Simulation summary

RPBE//rev-vdW-DF2 gives the surface reaction AlClI_ads → AlCl_ads + I_ads on CoAl(110), Al/Co termination (remark: this method puts whole depositions too far uphill; a bond is so stretched that an adsorbate may be little more than its pieces) a reaction energy at infinite separation of the adsorbed species of -0.20 eV.
RPBE//r2SCAN+rVV10 gives the reaction BuSH → SBu* + H* (by S-H scission, on the surface's metal atoms; BuSH = butanethiol) on Cu(100), with half a layer of Cl in fourfold hollows (c(2×2)) (1.01 nm² cell) (remark: not checked against measurements; other bonds change too) an E(adsorbed products) − E(separated reactants) of 2.19 eV.
optB88-vdW//rev-vdW-DF2 gives the reaction BH3* + F* → BH2* + HF* on Mo(110) precovered with 7.1 F per nm² (1.12 nm² cell) (remark: not checked against measurements; the layer rearranges into a higher form than its reference, and a lower one may exist; an adsorbed state may be short-lived) a reaction energy at infinite separation of the adsorbed species of 1.10 eV.
r2SCAN+rVV10//rev-vdW-DF2 gives the reaction Ni(dmap)* → Ni* + dmap* on Ni-terminated δ-Ni2Si(100) (axes b < a < c) (dmap: 1-dimethylamino-2-propoxide) (remark: this method puts whole depositions too far uphill) a reaction energy at infinite separation of the adsorbed species of -0.13 eV.
r2SCAN+rVV10//rev-vdW-DF2 gives the reaction CCHCHCHC(C)O* + O* → CCHCHCC(C)O* + OH* on Ir(211) (remark: not checked against measurements) a reaction energy at infinite separation of the adsorbed species of 0.08 eV.
RPBE//rev-vdW-DF2 gives the reaction Ru(chd)* + O* → Ru(cyclo[CH2CHCHCHCHCH])* + OH* on Ru(10-11) (chd: 1,3-cyclohexadiene) (remark: this method puts whole depositions too far uphill) a reaction energy at infinite separation of the adsorbed species of 0.25 eV.
ωB97M-V//r2SCAN+rVV10 predicts that the reaction N-H* + HfCl4 → N-HfCl3* + HCl at a full inhibitor layer of acetylacetone (enol) (bound by Hacac + NH2* → C5H7O2* + NH3; 3.4 per nm²) on amorphous Si3N4 with 4.3 NH2 and 4.3 NH per nm² (1.16 nm² cell) (remark: not checked against measurements; its edge-sharing tetrahedra may be unusually reactive; one patch of a glass that a learned potential made; the slab has a lower form) has a ΔE_rxn (separated reactants → separated products) of 0.99 eV.
optB88-vdW//rev-vdW-DF2 gives the surface step CHCHCHC(ads) → CHCHCH(ads) + C(ads) on C54-phase TiSi2(111) with Si termination (remark: not checked against measurements; the surface itself rearranges) a reaction energy at infinite separation of the adsorbed species of -0.19 eV.
ωB97M-V//r2SCAN+rVV10 gives the reaction O-H* + Ru(EtCp)(dmpd) → O-Ru(EtCp)* + Hdmpd (Ru(EtCp)(dmpd) = (2,4-dimethylpentadienyl)(ethylcyclopentadienyl)ruthenium) on non-crystalline HfO2 with 6.7 surface OH groups per square nanometer (1.19 nm² cell) (remark: not checked against measurements; one patch of a glass that a learned potential made) an E(adsorbed products) − E(separated reactants) of -0.66 eV, a ΔE_rxn (separated reactants → separated products) of 0.34 eV and an E_des of the gaseous product of 1.00 eV.
PBE0-D3(BJ) on r2SCAN+rVV10 geometries predicts that the reaction Si-CH3 + H2O → Si-OH + CH4 of one molecule with one Si-CH3 bond in porous OSG low-k dielectric (SiCOH) with Si:CH3 = 3:2 (represented by Si27C18O45H54) (at one 1.84 Å bond picked as typical, with the attacked Si bonded to 3 O and 1 C, and the leaving C to 3 H and 1 Si at angles of 111°, 111° and 111° to the bond) (remark: the same calculation in r2SCAN+rVV10 missed its lab check on reaction energies; the glass is a bond-switching model) has a reaction energy (relative to the gas-phase molecule and pristine glass, by-product in the gas phase, negative if exothermic) of -1.01 eV.
HSE06-D3(BJ)//r2SCAN+rVV10 predicts that the etch step (*Si)3Si• + HF(g) → (*Si)3SiF + H(g) (the dangling bond taking F from HF) on Si(111), with one F on each top Si atom (1.15 nm² cell) (remark: not checked against measurements) has a ΔE_rxn (separated reactants → separated products) of 0.35 eV.
optB88-vdW//rev-vdW-DF2 gives *SiCl2F2 → *SiClF2 + *Cl on Mo3Si(110) (Si-terminated) (remark: not checked against measurements) a reaction energy at infinite separation of the adsorbed species of -0.99 eV.
optB88-vdW//rev-vdW-DF2 predicts that CH3CH(CH3)OH* → CH3C(CH3)OH* + H* on Rh(111) (remark: not checked against measurements) has a reaction energy at infinite separation of the adsorbed species of -0.02 eV.
ωB97M-V//r2SCAN+rVV10 predicts that the reaction Ru(tmm)(CO)3 → Ru(tmm)(CO)2* + CO (Ru(tmm)(CO)3 = tricarbonyl(trimethylenemethane)ruthenium) on amorphous Al2O3 with 7.2 OH per nm² (1.11 nm² cell) (remark: not checked against measurements; one patch of a glass that a learned potential made; the slab has a lower form) has an E(adsorbed products) − E(separated reactants) of 0.03 eV, a ΔE_rxn (separated reactants → separated products) of 0.33 eV and an E_des of the gaseous product of 0.30 eV.
rev-vdW-DF2 gives *AlH2Cl → *AlH2 + *Cl on Al3Ta(110) (Al-terminated) (remark: this method puts whole depositions too far uphill) a reaction energy at infinite separation of the adsorbed species of 0.54 eV.
optB88-vdW//rev-vdW-DF2 gives the surface reaction CH3CH(CH3)NC(CH3)N_ads → CH3C(CH3)NC(CH3)N_ads + H_ads on NiAl(110), Al/Ni termination (remark: not checked against measurements) a reaction energy at infinite separation of the adsorbed species of 0.76 eV.
rev-vdW-DF2//r2SCAN+rVV10 predicts that the reaction O-ZrCl3* + H → O-ZrCl2* + HCl (ligand's removal by a hydrogen atom; following O-H* + ZrCl4 → O-ZrCl3* + HCl; the grafted Zr is bonded to one O and one OH of the surface) on α-cristobalite SiO2(101) with 4.9 single silanols per nm² (1.63 nm² cell) (remark: not checked against measurements) has a ΔE_rxn (separated reactants → separated products) of 0.36 eV, a reaction energy ΔE_r before product desorption, referenced to the separated reactants of -0.19 eV and an E_des of the gas-phase product of 0.55 eV.
ωB97M-V//r2SCAN+rVV10 predicts that the reaction O-H* + O-Zr(NMe2)3* → (O)2Zr(NMe2)2* + HNMe2 (later ligand exchange; following O-H* + Zr(NMe2)4 → O-Zr(NMe2)3* + HNMe2; the grafted Zr is bonded to two O of the surface) on hydroxylated m-ZrO2(-111) with 4.5 bridging OH groups per nm² (1.33 nm² cell) (remark: not checked against measurements; other bonds change too) has a reaction energy ΔE_r to the isolated products of 1.71 eV and a desorption energy of the gas-phase product of 0.98 eV.
optB88-vdW//rev-vdW-DF2 gives the reaction Ir(Me-amd)(CO)2* → Ir(CH3NC(CH3)NCH2)(CO)2* + H* on Al/Ir-terminated IrAl(110) (Me-amd: N,N'-dimethylacetamidinate) (remark: this method puts whole depositions too far uphill) a reaction energy at infinite separation of the adsorbed species of 0.03 eV.
rev-vdW-DF2 gives *CH3NH2 → *CH2NH2 + *H on NiSi2(111) (Si-terminated) (remark: not checked against measurements) a reaction energy at infinite separation of the adsorbed species of 0.32 eV.
r2SCAN+rVV10 predicts that the reaction BH2* → BH* + H* (decomposition of an adsorbed fragment; the group's H moves to a surface Ge atom that is three or more bonds from its site, and its B atom bonds to a surface Ge atom that is bonded to its site) at the two atoms of one dimer (Ge-BH2 and Ge-H) on (001)-(2×1) surface of Si with a Ge surface layer one atom thick, clean away from the reaction site (2.36 nm² cell) (remark: not checked against measurements; the surface rearranged as it relaxed) has a Δ_rE of 0.49 eV and a ΔE_r to the product at the lowest-energy site found of -0.38 eV.
optB88-vdW//r2SCAN+rVV10 gives the reaction Hf(OtBu)4 → HfC16H36O4(H)* (in which the surface's O-H bond parts, with what it took from the surface in brackets; Hf(OtBu)4 = tetrakis(tert-butoxo)hafnium) on amorphous MoO3 with 4.1 OH per nm² (a model of molybdenum's native oxide) (1.46 nm² cell) (remark: not checked against measurements; one patch of a glass that a learned potential made) a reaction energy to the adsorbed products relative to the separated reactants (annealed surface) of -2.48 eV.
optB88-vdW//rev-vdW-DF2 gives the reaction CuCl* → Cu* + Cl* on Al-terminated θ-CuAl2(001) precovered with 15.7 Al per nm² (1.46 nm² cell) (remark: this method puts whole depositions too far uphill; the surface itself rearranges; an adsorbed state may be short-lived; it may split as it lands) a reaction energy at infinite separation of the adsorbed species of -0.39 eV.
r2SCAN+rVV10 gives the reaction B-C + H2 → B-H + H-C of one molecule with one B-C bond in amorphous SiBCN with 8% H (modelled as Si28B24N54C8H10) (at one 1.61 Å bond picked as typical, with the attacked B bonded to 2 N and 1 C, and the leaving C to 1 B and 3 Si at angles of 102°, 110° and 132° to the bond) (remark: this method missed its lab check on reaction energies; the glass is a bond-switching model; this glass's gap and easiest reactions may be those of defects) an energy change on reaction, starting from the free gas and the gas-free glass (negative when favoured) of 0.22 eV.
RPBE//rev-vdW-DF2 predicts that CH3CHCH2* dissociation to CH3CHCH* + H* on the (110) face of the γ phase of TiAl, Al-terminated (remark: not checked against measurements) has a reaction energy at infinite separation of the adsorbed species of -0.07 eV.
RPBE//rev-vdW-DF2 predicts that the surface reaction CH3NH2_ads → CH3NH_ads + H_ads on CoSi(100), Co/Si termination (remark: not checked against measurements) has a reaction energy at infinite separation of the adsorbed species of 0.19 eV.
RPBE//r2SCAN+rVV10 gives the reaction As (second layer) + Ge (top layer) → As (top layer) + Ge (second layer) (direct exchange between the top two layers; the two bonded atoms swap places directly, with no adatom or vacancy to help) on clean Ge(001) 2×1 (2.56 nm² cell) (remark: not checked against measurements) a Δ_rE of -0.43 eV.
RPBE//rev-vdW-DF2 gives H loss from (CH3)3CNH2* to give (CH3)3CNH* and H* on the N-terminated (10-11) facet of epsilon-TaN (remark: not checked against measurements) a reaction energy at infinite separation of the adsorbed species of -0.76 eV.
optB88-vdW//rev-vdW-DF2 predicts that the reaction COOH* → CO2* + H* on N/Ti-terminated TiN(100) (remark: not checked against measurements) has a reaction energy at infinite separation of the adsorbed species of -0.01 eV.
RPBE//r2SCAN+rVV10 gives the reaction Mo(cht)(CO)3 → Mo(cht)(CO)2* + CO* (Mo(cht)(CO)3 = tricarbonyl(cycloheptatriene)molybdenum) on bare Pt(111) slab (1.07 nm² cell) (remark: not checked against measurements; its electronic state is in doubt) a reaction energy to the adsorbed products relative to the separated reactants (annealed surface) of -0.86 eV.
r2SCAN+rVV10//rev-vdW-DF2 predicts that CH3NH2* → CH3* + NH2* on the Ni/Si-terminated NiSi(010) surface (b < a < c) (remark: not checked against measurements) has a reaction energy at infinite separation of the adsorbed species of -0.98 eV.